{"formula": "lead(II) zirconate", "sg": "Amm2", "case": "+1.6% biaxial strain in the (010) plane, other dimensions held", "xc": "r²SCAN", "harmonic mean of the directional hole effective masses [mₑ]": 0.659, "⟨σ_∥⟩ (tension positive) [GPa]": 4.413}
{"formula": "GaAlO3", "sg": "Pmn21", "case": "+0.5% biaxial strain in the (001) plane", "xc": "LDA", "remark": "doubtful", "harmonic mean of the directional hole effective masses [mₑ]": 2.431}
{"formula": "copper indium aluminum oxide (Cu3In2AlO6)", "sg": "C2/m", "case": "+4.5% uniaxial strain along [001]", "xc": "GGA-PBE", "remark": "doubtful", "harmonic mean of the directional hole effective masses [mₑ]": 1.849}
{"formula": "AlBN2", "sg": "Pmm2", "xc": "vdW-DF", "harmonic mean of the directional hole effective masses [mₑ]": 1.892}
{"formula": "calcium lead platinum oxide (CaPbPt3O8)", "sg": "R3m", "xc": "revTPSS", "harmonic mean of the directional hole effective masses [mₑ]": 1.380}
{"formula": "LaOH", "sg": "Fddd", "case": "at 9 GPa", "xc": "GGA-PBE", "harmonic mean of the directional hole effective masses [mₑ]": 1.121}
{"formula": "β-Si3N4", "sg": "P63/m", "xc": "r²SCAN", "harmonic mean of the directional hole effective masses [mₑ]": 1.015}
{"formula": "diantimony trisulfide", "case": "nanosheet, +2% uniaxial strain in its plane, at right angles to a shortest lattice vector, other dimensions held", "xc": "GGA-PBEsol", "remark": "doubtful: the k-points may have missed a band edge, or a crossing of bands", "harmonic mean of the directional hole effective masses [mₑ]": 2.056}
{"formula": "GeTiO3", "sg": "R-3", "xc": "rev-vdW-DF2", "harmonic mean of the directional hole effective masses [mₑ]": 0.625}
{"formula": "CaScBiTe2Se2", "sg": "P2/m", "xc": "revPBE", "harmonic mean of the directional hole effective masses [mₑ]": 0.399}
{"formula": "FeAsS", "sg": "P21/c", "xc": "GGA-PBEsol", "remark": "doubtful", "harmonic mean of the directional hole effective masses [mₑ]": 0.926}
{"formula": "21R-carborundum", "case": "+6.75% shear strain between [0001] and [1-100]", "xc": "GGA-PBEsol", "harmonic mean of the directional hole effective masses [mₑ]": 0.569, "strain energy [meV atom⁻¹]": 23.60, "σ_shear [GPa]": 10.78, "experiment": "unstrained SiC (4H, P63mc): hole mass = 1 m_e (300 K)"}
{"formula": "AlB2N3", "sg": "P63/mmc", "xc": "GLLB-SC", "remark": "doubtful", "harmonic mean of the directional hole effective masses [mₑ]": 1.228}
{"formula": "Mg2HgSeTe2", "sg": "I-4m2", "xc": "PBEsol+D3", "harmonic mean of the directional hole effective masses [mₑ]": 0.259, "Hill shear modulus [GPa]": 10.54, "Young's modulus (Voigt–Reuss–Hill average) [GPa]": 29.23, "single-crystal elastic constant C11 [GPa]": 65.80, "single-crystal elastic constant C12 [GPa]": 34.38}
{"formula": "YNbO4", "sg": "P-4m2", "case": "at 12 GPa", "xc": "LDA", "remark": "doubtful", "harmonic mean of the directional hole effective masses [mₑ]": 1.219}
{"formula": "indium gallium aluminum nitride (InGaAlN3)", "sg": "P3m1", "xc": "GGA-PBEsol", "remark": "doubtful", "harmonic mean of the directional hole effective masses [mₑ]": 0.380}